DFT (LDA) run on indium and niobium co-doped tetragonal-phase ZrO2 (P42/nmc), at 6.25% and 6.25% of cation sites, respectively, unstressed, disorder represented by a single Zr28In2Nb2O64 quasirandom cell (remark: the same calculation in r2SCAN+rVV10 missed its lab check) finished: average clamped static dielectric constant = 51.9, smallest eigenvalue of the static ε_r tensor at zero strain change = 19.5, intermediate principal low-frequency dielectric constant at constant strain, ionic plus electronic = 66.4, highest principal component of the static clamped-strain permittivity = 69.7
r2SCAN+rVV10 run on α-AlF3 (01-12) surface with one additional AlF3 unit on it, ligand transfer F* + SiHCl(CH3)2 → H* + SiFCl(CH3)2, which hands H to the added Al atom (originally bonded to 5 F), 1.92 nm² supercell finished: zero-point energy contribution to the activation energy from the adsorbed state = -0.01 eV, zero-point contribution to the energy of the transition state above the separated reactants = 0.03 eV, zero-point correction to the adsorption energy before reaction = 0.04 eV, zero-point correction to ΔE_r, non-interacting reactants to non-interacting products = -0.02 eV
DFT-r2SCAN run on amorphous 4:1:1 indium-gallium-zinc oxide, O atom (bonded to 1 In and 2 Ga; 3.27 Å from the defect) at interstitial H (charge -1; as a hydroxyl; nearest metals Zn at 2.5 Å, In at 2.8 Å, In at 2.8 Å, Ga at 3.0 Å and Ga at 3.1 Å) (remark: not checked against measurements; a learned potential made the glass; it may ionize in a larger cell; metals trap two of the electrons, and in HSE06 such forms are almost never as stable as charge +1; without the cell's charged background, about 0.2 eV higher per unit of positive charge; with the core hole its sign may differ) finished: initial-state O 1s core-level binding energy shift relative to the O average in the defect-free film = 0.19 eV, initial-state chemical shift of the O 1s XPS binding energy from the same atom's defect-free value = 0.04 eV
DFT-r2SCAN run on a-InZnO (In:Zn = 5:1), In atom (bonded to 6 O; 3.88 Å from the defect) at interstitial H (charge -1; as H on metal; nearest metals In at 1.9 Å, In at 2.0 Å, In at 2.2 Å, In at 3.2 Å and Zn at 3.3 Å) (remark: such values missed their lab check, which had only other elements; a learned potential made the glass; usually not the lowest form at this charge) finished: ¹¹⁵In C_Q = 148 MHz, EFG asymmetry parameter η = 0.75
RPBE//rev-vdW-DF2 run on CH4(ads) → CH3(ads) + H(ads) on Ru(0001) at an I precoverage of 5.9 nm⁻², supercell area of 1.02 nm² (remark: not checked against measurements) finished: reaction energy E_rxn, non-interacting separate adsorbates = 0.74 eV
DFT-r2SCAN run on amorphous InGaZnO4 generated with a cooling rate of 3 K/ps, O atom (bonded to 1 In, 1 Ga and 2 Zn; 3.07 Å from the defect) at an O vacancy (charge +2; the missing O was bonded to 1 In, 1 Ga and 2 Zn; nearest metals Zn at 2.1 Å, Zn at 2.3 Å, In at 2.5 Å, Zn at 3.0 Å and Ga at 3.1 Å) (remark: such values missed their lab check; a learned potential made the glass; includes a lasting rearrangement of the glass) finished: ¹⁷O C_Q = -1.54 MHz, EFG asymmetry parameter η = 0.40
optB88-vdW//r2SCAN+rVV10 run on amorphous SiO2 with 4.1 OH/nm², reaction O-H* + MoCl5 → O-MoCl4* + HCl at a full inhibitor layer of pinacolborane (bound by HBpin + H* → BC6H12O2* + H2; 2.8 per nm²), less one molecule per cell,, surface cell area 1.45 nm² (remark: not checked against measurements; one patch of a glass that a learned potential made; the slab has a lower form) finished: TS energy relative to separated reactants = 0.17 eV, activation barrier relative to the adsorbed state = 1.15 eV, ΔE_TS = E_TS(with inhibitor) − E_TS(without inhibitor), best site on each surface = 0.79 eV, reaction energy to the adsorbed products, relative to the separated reactants = -0.25 eV, net reaction energy with reactants and products at infinite separation = 0.21 eV
DFT-PBEsol run on beta-WB (Cmcm), r2SCAN structure, axes c < a < b finished: Fermi velocity averaged over the Fermi surface = 7.70 ×10⁵ m/s